Computed values

Formula	Space group	Functional	Result
triclinic Li3Mn2Cr2O8	P-1	r²SCAN+U	minimum manganese–oxygen bond distance d_min 1.88 angstrom; minimum chromium–oxygen bond distance d_min 1.99 angstrom; minimum lithium–oxygen bond distance d_min 2.02 angstrom
rhombohedral Li3YSe3	R-3	r2SCAN	minimum lithium–selenium bond distance d_min 2.54 angstrom; minimum yttrium–selenium bond distance d_min 2.86 angstrom
EuNi2PH	Cmcm	r2SCAN	minimum nickel–hydrogen bond distance d_min 1.88 angstrom; minimum nickel–phosphorus bond distance d_min 2.27 angstrom; minimum europium–hydrogen bond distance d_min 2.53 angstrom
tetragonal CaTi2Ir3	P4/mmm	r2SCAN	minimum titanium–iridium bond distance d_min 2.57 angstrom; distance between nearest calcium atoms 3.06 angstrom
orthorhombic ZrZn4	Imma	r2SCAN	distance between nearest zinc atoms 2.48 angstrom; minimum zirconium–zinc bond distance d_min 2.83 angstrom
monoclinic LaAsO3	P2_1/m	r2SCAN	minimum arsenic–oxygen bond distance d_min 1.76 angstrom; minimum lanthanum–oxygen bond distance d_min 2.54 angstrom
Cu4GaAl	C2/m	r2SCAN	distance between nearest copper atoms 2.54 angstrom; minimum copper–aluminum bond distance d_min 2.55 angstrom; minimum copper–gallium bond distance d_min 2.56 angstrom
monoclinic Rb3ErTm2Te6	C2/m	r²SCAN+rVV10	minimum thulium–tellurium bond distance d_min 3.06 angstrom; minimum erbium–tellurium bond distance d_min 3.07 angstrom; minimum rubidium–tellurium bond distance d_min 3.60 angstrom
tetragonal YZrBi	P4/nmm	r²SCAN+rVV10	distance between nearest zirconium atoms 3.07 angstrom; minimum zirconium–bismuth bond distance d_min 3.11 angstrom; minimum yttrium–bismuth bond distance d_min 3.16 angstrom
orthorhombic La3Al2Ge2	Immm	r2SCAN	minimum aluminum–germanium bond distance d_min 2.54 angstrom; minimum lanthanum–germanium bond distance d_min 3.21 angstrom; minimum lanthanum–aluminum bond distance d_min 3.27 angstrom
tetragonal NbOs2Ir	P4/mmm	r2SCAN	minimum niobium–iridium bond distance d_min 2.76 angstrom; distance between nearest osmium atoms 2.76 angstrom
monoclinic Na3MnCr2Te6	C2/m	r²SCAN+rVV10	minimum chromium–tellurium bond distance d_min 2.76 angstrom; minimum manganese–tellurium bond distance d_min 2.82 angstrom; minimum sodium–tellurium bond distance d_min 3.14 angstrom
triclinic C13H15N3O2	P-1	r²SCAN+rVV10	minimum hydrogen–nitrogen bond distance d_min 1.01 angstrom; minimum carbon–hydrogen bond distance d_min 1.08 angstrom; minimum carbon–oxygen bond distance d_min 1.23 angstrom; minimum carbon–nitrogen bond distance d_min 1.33 angstrom; distance between nearest carbon atoms 1.38 angstrom
monoclinic Ca2MgRh2Sn3	Cm	r2SCAN	minimum rhodium–tin bond distance d_min 2.70 angstrom; minimum magnesium–rhodium bond distance d_min 2.73 angstrom; minimum calcium–rhodium bond distance d_min 2.93 angstrom
La4IrSn3	Pmm2	r2SCAN	minimum lanthanum–iridium bond distance d_min 2.77 angstrom; minimum iridium–tin bond distance d_min 2.81 angstrom; distance between nearest tin atoms 3.02 angstrom; minimum lanthanum–tin bond distance d_min 3.19 angstrom
tetragonal RbTl2CuCl5	I422	r²SCAN+U+rVV10	minimum copper–chlorine bond distance d_min 2.25 angstrom; minimum thallium–chlorine bond distance d_min 3.11 angstrom; minimum rubidium–chlorine bond distance d_min 3.32 angstrom